First-principles data

At the GGA-PBEsol level, Fe3 Ni2 Pt1 (Cmmm) shows an enthalpy of formation of -0.11 eV/atom.
At the r2SCAN+SOC level, Ag7 Mg1 (Fmmm) shows an enthalpy of formation of -0.06 eV/atom.